{"compound": "RhGaSe3", "space_group": "P21/m", "system": "sheet, 2 layers", "method": "TASK", "electron affinity [eV]": 4.50}
{"compound": "USb2O6", "space_group": "#12", "system": "isolated sheet, 2 monolayers", "method": "r2SCAN+rVV10+SOC", "electron affinity [eV]": 4.54}
{"compound": "Rb2NbO3F", "system": "(100)-cut slab, thickness ≈ 10 Å, K substituted for the outermost Rb", "method": "optB88-vdW", "electron affinity [eV]": 3.68}
{"compound": "Ba2HgO2Br2(010)", "space_group": "#12", "system": "4.2 Å thick film", "method": "HSE06", "electron affinity [eV]": 2.05}
{"compound": "RbLiSe", "space_group": "P4/nmm", "system": "(100) surface, 16.0 Å film", "method": "LDA", "electron affinity [eV]": 2.19}
{"compound": "Ra2PbTeO6(110)", "space_group": "#225", "system": "6.2 Å thick film", "method": "HISS", "electron affinity [eV]": 2.11}
{"compound": "SnI2O6F2", "space_group": "#4", "system": "isolated sheet, number of layers: 1", "method": "rVV10", "electron affinity [eV]": 4.37}
{"compound": "ordered GaP0.5Sb0.5(110)", "space_group": "#122", "system": "12.3 Å thick film", "method": "PBEsol", "electron affinity [eV]": 4.14}
{"compound": "FeIn2Se4(101)", "space_group": "#121", "system": "10.3 Å thick film", "method": "r²SCAN", "electron affinity [eV]": 4.88}
{"compound": "BaAu2P4(100)", "space_group": "#70", "system": "4.9 Å thick film", "method": "r²SCAN", "electron affinity [eV]": 3.41}
{"compound": "Ga3AlBAs5(010)", "space_group": "#8", "system": "5.8 Å thick film", "method": "r2SCAN+D3(BJ)", "electron affinity [eV]": 4.96}
{"compound": "In2SnO5(001)", "space_group": "#63", "system": "15.7 Å thick film", "method": "HSE06", "electron affinity [eV]": 4.53}
{"compound": "InSbSnS(11-20)", "space_group": "#160", "system": "9.5 Å thick film", "method": "HISS+SOC", "electron affinity [eV]": 3.82}
{"compound": "Ga3NP2(100)", "space_group": "#119", "system": "7.3 Å thick film", "method": "PBEsol+D3", "electron affinity [eV]": 4.44}
{"compound": "MgAgCl3(10-10)", "space_group": "#162", "system": "5.7 Å thick film", "method": "HSE06", "electron affinity [eV]": 3.51}
{"compound": "InScO3", "space_group": "R3m", "system": "(11-20) surface, 5.1 Å film", "method": "HSE06", "electron affinity [eV]": 3.54}